First-principles data

Crystal  Space group  System  Method  Remark  Formation energy [eV]
MgCr2Te4  #227  neutral Mg antisite on the Cr site, relative to the pure elements, supercell of 28 atoms  r²SCAN+rVV10  doubtful: it includes the strain energy of another functional's geometry  -0.32
In2AlPAs2  #119  neutral missing In atom, relative to the pure elements, supercell of 30 atoms  BEEF-vdW  doubtful: it includes the strain energy of another functional's geometry  3.25
silver gallium ditelluride  #160  neutral Te antisite on the Ga site, relative to the pure elements, supercell of 28 atoms  PBEsol  -  1.00
Ga2B4As3Sb3  #156  neutral missing Ga atom (next to 4 As), relative to the pure elements, supercell of 36 atoms  r2SCAN  -  2.06
Mg8Rh2Au  #2  neutral N at an interstitial site, relative to the pure elements, supercell of 33 atoms  r2SCAN  -  -0.40
Ti2Pd2Au2InAl  P-4m2  neutral Al-on-Pd antisite, 32-atom cell, from the pure elements  HSE06  doubtful: it includes the strain energy of another functional's geometry  1.43
La2FeGe4  #38  neutral missing Ge atom (site 1 of 4), relative to the pure elements, supercell of 35 atoms  r2SCAN  doubtful  1.35
ordered MgIn0.5Ga0.5  #123  neutral missing Ga atom, relative to the pure elements, supercell of 32 atoms  PBEsol  -  0.75
Hf3Ti2C2N3  Imm2  neutral Ti vacancy (next to 4 C and 2 N), 50-atom cell, from the pure elements  BEEF-vdW  doubtful: it includes the strain energy of another functional's geometry  4.73
BaMnIrAs2  #119  neutral missing Mn atom, relative to the pure elements, supercell of 25 atoms  PBEsol  not the ground state  0.61
Mo7Ag  #12  neutral missing Mo atom (site 2 of 4), 32-site supercell, μ_Ag at the Ag-rich limit  PBEsol  -  2.37
YTe2  #129  neutral missing Te atom (5-fold site), 24-site supercell, μ_Y at the Y-rich limit  PBEsol  -  1.46